{"compound": "KH2PO3Te", "space_group": "Cm", "system": "+2.4% uniaxial strain along [010]", "method": "DFT (PBEsol)", "remark": "doubtful", "hole effective mass m_h* harmonically averaged over directions [m_e]": 1.488}
{"compound": "tetragonal MgO6P2", "space_group": "P4_2/mnm", "method": "DFT (PBE)", "hole effective mass m_h* harmonically averaged over directions [m_e]": 1.782}
{"compound": "SnSrTi2O6", "space_group": "P4mm", "method": "DFT (PBEsol)", "remark": "doubtful", "hole effective mass m_h* harmonically averaged over directions [m_e]": 0.731}
{"compound": "LuGa2AlO6", "space_group": "R3", "method": "DFT (r2SCAN)", "hole effective mass m_h* harmonically averaged over directions [m_e]": 2.064}
{"compound": "Pb2ZrTiO6", "space_group": "Pmm2", "method": "PBEsol+U", "remark": "doubtful", "hole effective mass m_h* harmonically averaged over directions [m_e]": 0.566}
{"compound": "Ge2SbAsTe5", "space_group": "P3m1", "method": "rev-vdW-DF2", "remark": "doubtful: the gap is so narrow that the bands may be inverted", "hole effective mass m_h* harmonically averaged over directions [m_e]": 0.039}
{"compound": "alpha-quartz SiO2", "space_group": "P3221", "system": "at 3 GPa", "method": "DFT (r2SCAN)", "remark": "doubtful", "hole effective mass m_h* harmonically averaged over directions [m_e]": 3.149}
{"compound": "rhombohedral ordered CdS0.8Se0.2", "space_group": "R3m", "method": "r2SCAN+D4", "hole effective mass m_h* harmonically averaged over directions [m_e]": 0.401}
{"compound": "monoclinic SSeSn", "space_group": "Cm", "system": "biaxially strained by -1.6% in the (001) plane", "method": "PBE+D3(BJ)", "remark": "doubtful", "hole effective mass m_h* harmonically averaged over directions [m_e]": 0.631}
{"compound": "orthorhombic PbS6SrZr2", "space_group": "Pmm2", "method": "DFT (PBEsol)", "hole effective mass m_h* harmonically averaged over directions [m_e]": 0.774}
{"compound": "tetragonal ordered Hf0.75Zr0.25O2", "space_group": "P-4m2", "system": "biaxially strained by -3% in the (001) plane", "method": "DFT (PBE)", "remark": "doubtful", "hole effective mass m_h* harmonically averaged over directions [m_e]": 1.192}
{"compound": "ordered Sn0.5Ge0.5Se", "system": "atomically thin sheet, isotropic in-plane strain of +2.4%", "method": "DFT (LDA)", "hole effective mass m_h* harmonically averaged over directions [m_e]": 0.264, "E(ε) − E(0) [meV atom⁻¹]": 8.703, "average in-plane stress (tensile positive) [N/m]": 2.619}
{"compound": "orthorhombic La3NbO7", "space_group": "Cmcm", "method": "DFT (r2SCAN)", "hole effective mass m_h* harmonically averaged over directions [m_e]": 2.115}
{"compound": "orthorhombic O8Si2SnZr", "space_group": "Immm", "system": "biaxially strained by -4.5% in the (001) plane", "method": "DFT (r2SCAN)", "hole effective mass m_h* harmonically averaged over directions [m_e]": 1.605}
{"compound": "demicheleite-(I) (BiIS)", "system": "uniaxial strain ε = -3% along [100]", "method": "rev-vdW-DF2", "hole effective mass m_h* harmonically averaged over directions [m_e]": 1.131, "E(ε) − E(0) [meV atom⁻¹]": 3.030, "applied uniaxial stress (σ > 0 for tension) [GPa]": -1.022}
{"compound": "cubic perovskite O3PbZr", "method": "TASK", "remark": "doubtful", "hole effective mass m_h* harmonically averaged over directions [m_e]": 1.627}